Simulation summary

transition-state theory on optB88-vdW//r2SCAN+rVV10 gives the reaction [C4H7O2]* + Hf(NMe2)4 → NMe2* + [C4H7O2]Hf(NMe2)3* (Hf(NMe2)4 = tetrakis(dimethylamido)hafnium) at a full inhibitor layer of butanoic acid (bound by nPrCOOH + OH* → C4H7O2* + H2O; 5.0 per nm²), less one molecule per cell, on amorphous HfO2 with 6.7 OH per nm² (1.19 nm² cell, gas at 10 Pa) (remark: not checked against measurements; a higher saddle may lie on the way; from a constrained structure, not a true saddle; one patch of a glass that a learned potential made; the product can fall back, so it assumes a further step that takes 1 s; with estimated vibrations) a log10 of the net rate per site in s⁻¹ at 150 °C, ignoring competing reactions of -41.4, a log10 of the net rate per site in s⁻¹ at 250 °C, ignoring competing reactions of -37.5 and a log10 of the net rate per site in s⁻¹ at 350 °C, ignoring competing reactions of -34.8.

transition-state theory on r2SCAN+rVV10 gives the reaction Ru(dmpd)* + H2 → RuH* + Hdmpd on methylated amorphous SiO2 (a model of SiOCH), with 2.8 Si-CH3 and 1.4 OH per nm², carrying the product of O-H* + Ru(dmpd)2 → O-Ru(dmpd)* + Hdmpd (1.45 nm² cell, gas at 10 Pa) (remark: not checked against measurements; a spin crossing wasn't calculated; one patch of a glass that a learned potential made; the precursor's own reaction is doubtful; the product can fall back, so it assumes a further step that takes 1 s; the slab may have a lower form) a log10 of the net rate per site in s⁻¹ at 150 °C, ignoring competing reactions of -7.1, a log10 of the net rate per site in s⁻¹ at 250 °C, ignoring competing reactions of -7.8, a log10 of the net rate per site in s⁻¹ at 350 °C, ignoring competing reactions of -8.4 and a log10 of the net rate per site in s⁻¹ at 450 °C, ignoring competing reactions of -8.8.

transition-state theory on r2SCAN+rVV10 predicts that the reaction Si2Cl6 → Si(SiCl3)Cl2* + Cl* at a full inhibitor layer of aniline (bound by aniline → C6H6N* + ½ H2; 4.5 per nm²), less one molecule per cell, on bare TiN(100) (1.78 nm² cell, gas at 10 Pa) (remark: not checked against measurements; from a constrained structure, not a true saddle; the product can fall back, so it assumes a further step that takes 1 s; the top may be a constrained point on the way into the layer; with estimated vibrations) has a log10 of the net rate per site in s⁻¹ at 250 °C, ignoring competing reactions of -4.3, a log10 of the net rate per site in s⁻¹ at 400 °C, ignoring competing reactions of -4.3 and a log10 of the net rate per site in s⁻¹ at 550 °C, ignoring competing reactions of -5.9.

transition-state theory on rev-vdW-DF2//r2SCAN+rVV10 predicts that the reaction [C4H9S]* + Ru(EtCp)2 → EtCp* + [C4H9S]Ru(EtCp) (Ru(EtCp)2 = bis(ethylcyclopentadienyl)ruthenium) at a full inhibitor layer of butanethiol (bound by BuSH → C4H9S* + ½ H2; 5.3 per nm²) on W(110) with a (2×1) overlayer of 0.5 ML O in threefold hollow sites (1.70 nm² cell, gas at 10 Pa) (remark: not checked against measurements; an inhibitor lifts off the surface, over an unknown barrier; from a constrained structure, not a true saddle; the final products' energy is unknown; with estimated vibrations) has a log10 of the net rate per site in s⁻¹ at 150 °C, ignoring competing reactions of -72.7, a log10 of the net rate per site in s⁻¹ at 250 °C, ignoring competing reactions of -59.0 and a log10 of the net rate per site in s⁻¹ at 350 °C, ignoring competing reactions of -49.6.

transition-state theory on optB88-vdW//r2SCAN+rVV10 predicts that the reaction HfCp2Me2 → C12H15Hf* + H* (by C-H scission; HfCp2Me2 = bis(cyclopentadienyl)dimethylhafnium) at a full inhibitor layer of 3-hexyne (bound by hexyne → C6H9* + ½ H2; 3.2 per nm²) on Ru(0001) (clean surface) (1.57 nm² cell, gas at 10 Pa) (remark: not checked against measurements; assumes that the H is carried off; the inhibitors move aside, over an unknown barrier; with estimated vibrations) has a log10 of the net rate per site in s⁻¹ at 150 °C, ignoring competing reactions of -26.1, a log10 of the net rate per site in s⁻¹ at 250 °C, ignoring competing reactions of -21.8 and a log10 of the net rate per site in s⁻¹ at 350 °C, ignoring competing reactions of -18.8.

transition-state theory on r2SCAN+rVV10 predicts that the reaction Ru(tmm)(CO)3 → Ru(tmm)(CO)2* + CO* (Ru(tmm)(CO)3 = tricarbonyl(trimethylenemethane)ruthenium) on Cu(100) (clean surface) (1.01 nm² cell, gas at 10 Pa) (remark: this method missed its lab check on sticking probabilities; a higher saddle may lie on the way; the adsorbed molecule has a nearly broken bond; the product can fall back, so it assumes a further step that takes 1 s) has a log10 of the net rate per site in s⁻¹ at 150 °C, ignoring competing reactions of 1.1, a log10 of the net rate per site in s⁻¹ at 250 °C, ignoring competing reactions of 1.0, a log10 of the net rate per site in s⁻¹ at 350 °C, ignoring competing reactions of 1.0 and a log10 of the net rate per site in s⁻¹ at 450 °C, ignoring competing reactions of 0.9.